NdSrON (No. 123)
functional: r2SCAN
formation energy: -2.22 eV per atom

AlGa2Li (No. 123)
functional: r2SCAN
formation energy: -0.15 eV per atom

SbIO6 (No. 148)
functional: r2SCAN
formation energy: -0.68 eV per atom

Cu4K3Se4 (No. 38)
functional: r2SCAN+rVV10
formation energy: -0.67 eV per atom

ScKH2O (No. 123)
functional: r2SCAN
formation energy: -1.43 eV per atom

HgZn2(PO4)2 (P-1)
functional: r2SCAN
formation energy: -1.90 eV per atom

SbAsO4 (No. 15)
functional: r2SCAN+D4
formation energy: -1.32 eV per atom

ZrSb2S5 (C2/m)
functional: r2SCAN+rVV10
formation energy: -0.81 eV per atom

IrBaP (No. 198)
functional: r2SCAN
formation energy: -1.09 eV per atom

CsHg2AsI2 (P-4m2)
functional: r2SCAN+rVV10
formation energy: -0.67 eV per atom

NiCa6Ge (No. 38)
functional: r2SCAN
formation energy: -0.20 eV per atom

Ti2H (Pn-3m)
functional: r2SCAN
formation energy: -0.23 eV per atom

TcW2AsSe5 (No. 8)
functional: optB86b-vdW
formation energy: -0.45 eV per atom

Mo2In9S4 (P-3m1)
functional: r2SCAN+rVV10
formation energy: -0.38 eV per atom

NaBaBr3 (Pnma)
functional: r2SCAN
formation energy: -2.23 eV per atom

TlBe2BO3F2 (No. 155)
functional: r2SCAN
formation energy: -2.78 eV per atom

SnSrNa2S4 (No. 121)
functional: r2SCAN
formation energy: -1.34 eV per atom

YRu2As2 (I4/mmm)
functional: r2SCAN+rVV10
formation energy: -0.80 eV per atom

TlSr2SbO6 (R-3)
functional: r2SCAN
formation energy: -2.12 eV per atom

LiSb2Te (P4/mmm)
functional: r2SCAN+rVV10
formation energy: -0.14 eV per atom

TlLi6Si (No. 123)
functional: r2SCAN
formation energy: -0.24 eV per atom

Y3Ru4Zn2Sn5 (Immm)
functional: r2SCAN
formation energy: -0.44 eV per atom

CdZnSeS (Pmm2)
functional: HSE06
formation energy: -0.82 eV per atom

Li2IrPd (P-6m2)
functional: r2SCAN
formation energy: -0.32 eV per atom